Te diffusion in fcc Ag (bulk) by r²SCAN (remark: this method missed its lab check) => Em of the substitutional Te–Ag vacancy pair 0.67 eV